## HfZrSn2O8 (#82)
PBE results
remark: doubtful: the cell and its end members may not have kept one structure
mixing enthalpy with respect to I-42m Hf3ZrO8 and I-42m ZrSn3O8: -13.42 meV atom⁻¹